Computed values

reactant complex of the gas-phase abstraction Cu(Me-amd) + O → Cu(CH3NC(CH2)NCH3) + OH, triplet; Me-amd: N,N'-dimethylacetamidinate by PW6B95-D3(BJ)//ωB97X-D3(BJ) (remark: not checked against measurements) → enthalpy relative to the separated reactants at 298 K -255.6 kJ/mol
cubic diamond (carbon), Hg_{C}, charge -1, spin 1/2, about C3v symmetry, nucleus: C with 4 C at 1.52 to 1.55 Å, 2.28 Å from the atom with the most spin, mean of 3 alike by r²SCAN on HSE06 geometries → ∫(ρ↑ − ρ↓) dV over the atom's Voronoi cell 0.033 electrons
amorphous Ga-Zn mixed oxide with a molar Ga-to-Zn ratio of 2:1, O atom (bonded to 2 Ga and 1 Zn at 1.84 to 2.09 Å), defect-free, quenched sample 4 by DFT (r2SCAN) (remark: such values missed their lab check; a learned potential made the glass) → ¹⁷O C_Q 5.73 MHz, EFG asymmetry parameter η 0.34
a-InGaZnO₄ model prepared by cooling at 3 K/ps, O atom (of those within 4 Å) whose 1s level changes most at an O vacancy holding one H (charge +1) by LAK on r²SCAN geometries (remark: such values missed their lab check; a learned potential made the glass; some sites include a lasting rearrangement of the glass) → average absolute ¹⁷O quadrupole coupling constant C_Q for 24 sites 3.47 MHz, ¹⁷O NMR quadrupolar coupling magnitude abs(C_Q), lowest of 24 sites 1.74 MHz, 24-site maximum of the magnitude of C_Q = eQV_zz/h for O-17 5.87 MHz, 1σ spread in the magnitude of C_Q(¹⁷O) across 24 sites 1.09 MHz, mean magnitude of the ¹⁷O quadrupolar coupling constant C_Q over the 4 sites coordinated by 1 In and 2 Ga 4.50 MHz
dissociation of adsorbed CNH into adsorbed CN and H on the Al/Ru-terminated RuAl(110) surface by RPBE//rev-vdW-DF2 → energy barrier for the surface reaction from the adsorbed initial state 0.58 eV
bare (110)-oriented tungsten surface, surface W atom (bonded to H and 10 W, and to 2 C of the adsorbate; 0.1 Å above the adsorbate-free surface's top heavy atom) beside intact adsorbed tricarbonyl(1,3-cyclohexadiene)ruthenium, coverage 0.88 per nm² by RPBE ΔSCF on r²SCAN+rVV10 geometries (remark: its lab check passed, but had no case like this; partly dissociated, with a bond stretched by over 18%) → W 4f7/2 BE (vs. EF, one-point calibration to experiment) 31.38 eV, XPS chemical shift of W 4f7/2 from the substrate component -0.01 eV
amorphous In-Zn oxide (In:Zn = 1:1), 14 O atoms (those within 4 Å of the defect) at an O vacancy holding two H (charge 0; as two H on metals; the missing O was bonded to 2 In and 2 Zn; nearest metals Zn at 2.0 Å, In at 2.1 Å, Zn at 2.5 Å, In at 2.7 Å and In at 3.4 Å) by DFT (r2SCAN) (remark: not checked against measurements; a learned potential made the glass; the structure isn't a minimum in HSE06) → mean initial-state chemical shift in O 1s binding energy with respect to the same sites in the defect-free host -0.12 eV
dimerized Si(100) slab (2×1 reconstruction, one terminal H per dimer atom), band of the bend of CH bonded to two C and Hf (mixed with the rock of CH3 bonded to N; the 3rd highest in wavenumber of 6 such; 2 modes per cell) at the reacting site after the step Si-H* + HfCp(NMe2)3 → Si-Hf(C5H5)(NMe2)2* + HNMe2, 1.2 nm² cell by r²SCAN+rVV10 (remark: not checked against measurements; the product may have lower forms) → infrared intensity per cell for polarization perpendicular to the surface 0.1 km/mol